Simulation summary

According to r2SCAN+rVV10, NbCr in Pm-3m has a D(E) averaged from about 0.2 eV below to about 0.2 eV above E_F of 0.829 states/eV per atom and an average band velocity magnitude at E_F of 5.656 10⁵ m/s.
According to r2SCAN, a (110)-oriented surface of Rh3Cu7 in C2/m (t_film = 7.0 Å) has a D(E) averaged from about 0.2 eV below to about 0.2 eV above E_F of 0.981 states/eV per atom.
According to LDA, Ti2Au2C in R-3m has a D(E) averaged from about 0.2 eV below to about 0.2 eV above E_F of 0.464 states/eV per atom.
At the HSE06 level, a (100)-oriented surface of ZrNb2VN4 in Imm2 (t_film = 4.5 Å) shows a D(E) averaged from about 0.2 eV below to about 0.2 eV above E_F of 0.503 states/eV per atom.